r2SCAN+U+rVV10 gives VO₂Te in C2/m, no. 12 an ε2 at 0.5 eV excluding the intraband (Drude) term of 0.96, an ε2 at 0.75 eV excluding the intraband (Drude) term of 1.8, an ε2 at 1 eV excluding the intraband (Drude) term of 2.7, an ε2 at 1.25 eV excluding the intraband (Drude) term of 2.2, an ε2 at 1.5 eV excluding the intraband (Drude) term of 5.2 and an ε2 at 2 eV excluding the intraband (Drude) term of 4.1.
r2SCAN meta-GGA gives Ca₅PdAu₄ in P4/mmm, no. 123 a bare intraband plasma frequency ħω_p of 6.09 eV, an unscreened plasma energy (minimum over polarisation directions) of 5.89 eV, a lowest volume plasmon energy Ep of 10.70 eV, a localised surface plasmon Q factor (−ε1/ε2) for 633 nm light of 0.84, an absorptance averaged over the solar spectrum in the opaque limit of 31 % and a daylight transmission at 10 nm thickness of 48 %.
r2SCAN meta-GGA predicts that Li₆Ce₂UN₆ in P3̄1m, no. 162 has a density of states at the Fermi level with spin-orbit coupling of 0.49 per eV per atom.
r2SCAN meta-GGA predicts that Sc₄Pd₂Zn₅ in P2/m, no. 10 has a scandium 3d occupation number per atom of 2.0, a centroid of the occupied Sc 3d PDOS (EF = 0) of -1.85 eV, a palladium 4d occupation number per atom of 9.3, a centroid of the occupied Pd 4d PDOS (EF = 0) of -3.79 eV, a zinc 3d occupation number per atom of 10 and a centroid of the occupied Zn 3d PDOS (EF = 0) of -7.29 eV.
r2SCAN meta-GGA predicts that magnesium silicon phosphide (MgSiP₂) in Pna2₁, no. 33 has an effective mass of electrons of 0.60 mₑ.
r2SCAN meta-GGA predicts that Zn₂PtO₄ in Imma, no. 74 has a bulk modulus K of 171 GPa.
r2SCAN meta-GGA gives BaMgZn₂Ga in Imm2, no. 44 a V/N of 23.7 Å^3/atom.
r2SCAN meta-GGA gives SrPtO₃ in P6₃mc, no. 186 a Bader partial charge averaged over Sr sites of 1.68 e, a Bader partial charge averaged over Pt sites of 1.44 e and a Bader partial charge averaged over O sites of -1.04 e.